Computed values

* MoP (P-6m2, no. 187), copper diffusing by the vacancy mechanism, on Mo's site, paired with a vacancy of Mo: PBEsol on r2SCAN geometries (remark: not checked against measurements; a structure wasn't relaxed in its final electronic state; a saddle isn't fully relaxed; activation energies built on it missed their lab check) barrier to migration parallel to the (001) plane 3.91 eV, upper bound on the barrier to 3D long-range migration, Em 4.90 eV, maximum saddle-point energy of the dopant-moving jumps, with the lowest dopant–vacancy pair as zero 0.31 eV
* Ta (Im-3m, no. 229), tantalum diffusion via vacancies, self-diffusion: RPBE on r2SCAN geometries (remark: not checked against measurements) activation energy for migration in three dimensions 0.71 eV
* wurtzite GaN (P63mc), Ar migration by the interstitial mechanism, path: the lowest for long-range travel within one plane, charge 0: r²SCAN (remark: not checked against measurements) migration barrier 1.26 eV, migration volume (positive if pressure raises the barrier) 1.4 Å3, strain derivative of the migration barrier for biaxial strain in the (001) plane (tensile positive) -234 meV/%, smallest signed change in migration barrier per unit tensile strain over all orientations, uniaxial stress along [100] -85 meV/%, largest (most positive) strain coefficient of the migration energy among orientations, under uniaxial tension along [100] -68 meV/%
* bcc Nb, F_i diffusion, path: the lowest for long-range travel: r²SCAN (remark: an unconfirmed saddle) migration barrier 0.56 eV
* diffusion of the Al vacancy along the coincidence interface of CoAl(110) with Si-terminated 3C-SiC(111), matched at 8:11 surface cells, rotated by 12.4°, SiC strained by 3.1% and -3.3%: RPBE (remark: the same calculation in r2SCAN missed its lab check; an idealized interface; the host has moments that may be an artifact; not relaxed in its magnetic state; a lower path may exist; the interface was relaxed in a higher electronic state) migration energy along [001] 2.06 eV, migration energy along [1-10] 2.34 eV, lowest-direction migration energy relative to bulk -0.15 eV, migration barrier in the easiest direction minus the bulk's, plus the segregation energy -0.97 eV
* IrSi (Pnma), interstitial Ir: GGA-PBEsol (remark: the same calculation in r2SCAN missed its lab check on diffusion in compounds; the perfect crystal would probably distort at 0 K; a lower path may exist; the crystal distorts easily, so it may depend on the cell) Em (∥ a) 2.18 eV, migration energy along the c axis 2.18 eV
* diffusion of the Al self-interstitial along the Σ5 (310)[001] symmetric tilt grain boundary in L12 Al3Sc: r²SCAN (remark: not checked against measurements) migration energy along [001] 0.02 eV
* TiAlN2 (I41/amd), Pt migration by the vacancy mechanism, an ordered alloy, on N's site, paired with a vacancy of N: r²SCAN (remark: not checked against measurements; activation energies built on it missed their lab check) barrier to migration parallel to the (001) plane 4.00 eV, upper bound on the barrier to 3D long-range migration, Em 4.10 eV, maximum saddle-point energy of the dopant-moving jumps, with the lowest dopant–vacancy pair as zero 1.74 eV
* diffusion of the Ti self-interstitial along the (011) twin boundary in C54 TiSi2, with a the shortest axis and c the longest: RPBE (remark: not checked against measurements; a path might leave an antisite behind) migration energy along [100] 2.15 eV, migration energy along [01-1] 0.99 eV, lowest-direction migration energy relative to bulk 0.04 eV, migration barrier in the easiest direction minus the bulk's, plus the segregation energy -1.55 eV
* CoSi2 (Fm-3m, no. 225), magnesium diffusing by the vacancy mechanism, on Si's site, paired with a vacancy of Si: RPBE on r2SCAN geometries (remark: not checked against measurements; an upper bound; activation energies built on it missed their lab check) activation energy for migration in three dimensions 1.66 eV, maximum saddle-point energy of the dopant-moving jumps, with the lowest dopant–vacancy pair as zero 0.45 eV
* single Ru adatom on the Al-terminated surface of the CsCl-type RuAl(210) slab, ideal cut, lowest-energy termination: GGA-PBEsol (remark: the same calculation in r2SCAN missed its lab check on pure metals' adatoms; its lowest form is Ru on Al's site plus Al adatom; uses lower magnetic states in which it wasn't relaxed) migration energy along [001] 1.15 eV, E_f + Em, diffusion ∥ [001], stoichiometric, 300 °C 2.33 eV, saddle-point energy for migration along [001] relative to the path's lowest metastable state 0.80 eV
* monoclinic HfO2, Cu_i diffusion, path: the lowest for long-range travel within one plane, charge +1: HSE (remark: not checked against measurements) migration barrier 1.89 eV, migration volume (positive if pressure raises the barrier) 7.0 Å3, strain derivative of the migration barrier for biaxial strain in the (001) plane (tensile positive) -126 meV/%, dE_m/dε (uniaxial stress ∥ [100], tensile ε > 0) -32 meV/%
* ZrN (Fm-3m), Zr migration by the vacancy mechanism, self-diffusion: PBEsol on r2SCAN geometries (remark: not checked against measurements; activation energies built on it missed their lab check) activation energy for migration in three dimensions 4.61 eV
* W2N (I41/amd, no. 141), titanium diffusing by the vacancy mechanism, on W's site, paired with a vacancy of W: r²SCAN (remark: not checked against measurements; may be off by 1 eV or more, as the host rearranges round the W vacancy; the host's order may not be its lowest; the ideal crystal is unstable in this method; activation energies built on it missed their lab check) activation energy for migration in three dimensions 6.42 eV, maximum saddle-point energy of the dopant-moving jumps, with the lowest dopant–vacancy pair as zero 6.42 eV
* Al (Fm-3m), O migration by the interstitial mechanism, path: the lowest for long-range travel: RPBE migration barrier 1.01 eV
* diffusion of the Si self-interstitial along the coincidence interface of tetragonal WSi2(110) with N-terminated TiN(111), matched at 4:9 surface cells, rotated by 0.2°, TiN strained by 1.2% and 0.4%: GGA-PBEsol (remark: the same calculation in r2SCAN missed its lab check; an idealized interface) migration energy along [-111] 1.36 eV, migration barrier in the plane, perpendicular to [-111] 1.36 eV, lowest-direction migration energy relative to bulk 0.93 eV, migration barrier in the easiest direction minus the bulk's, plus the segregation energy -5.82 eV
* fcc Ni, H_i diffusion, path: the lowest for long-range travel: GGA-PBEsol migration barrier 0.47 eV
* diffusion of the B interstitial or interstitialcy along the Σ9 (221)[1-10] symmetric tilt grain boundary in diamond-cubic Si, charge 0: GGA-PBEsol (remark: not checked against measurements) migration energy along [1-10] 1.24 eV, migration energy along [11-4] 1.58 eV, lowest-direction migration energy relative to bulk 0.51 eV, migration barrier in the easiest direction minus the bulk's, plus the segregation energy -0.32 eV
* HfZrO4 (Pc, no. 7), Ga_i diffusion, an ordered alloy, path: the lowest for long-range travel along one line, charge +1: HSE (remark: not checked against measurements) migration barrier 1.69 eV
* Rh_ad on Al/Rh-terminated RhAl(211) (CsCl prototype), ideal cut: r²SCAN (remark: this method missed its lab check on pure metals' adatoms; uses lower magnetic states in which it wasn't relaxed; this ideal face wouldn't be stable in equilibrium) migration energy along [01-1] 2.14 eV, E_f + Em, diffusion ∥ [01-1], stoichiometric, 300 °C 3.29 eV
* the W adatom on bcc W(321), in a larger cell of 144 sites, ideal cut: GGA-PBEsol (remark: the same calculation in r2SCAN missed its lab check) migration energy along [-111] 0.98 eV
* NbN (P-6m2), Al migration by the interstitial mechanism: HSE06 on r2SCAN geometries (remark: not checked against measurements; a hybrid on so coarse a k-mesh is unreliable in a metal) barrier to migration parallel to the (001) plane 2.87 eV
* the Si adatom on Ca-terminated CrB-type CaSi(010), ideal cut, lowest-energy termination: r²SCAN (remark: this method missed its lab check on pure metals' adatoms; uses lower magnetic states in which it wasn't relaxed) migration energy along [001] 1.41 eV, E_f + Em, diffusion ∥ [001], stoichiometric, 300 °C 1.94 eV, energy barrier to migration at right angles to [001] 1.62 eV, diffusion activation energy Q = E_f + Em across [001], stoichiometric crystal at 300 °C 2.16 eV
* Mo (Im-3m, no. 229), Mo di-vacancy: r²SCAN (remark: this method missed its lab check on diffusion in compounds, but not in pure metals) migration barrier 1.29 eV, activation energy for diffusion, including defect formation and migration 7.36 eV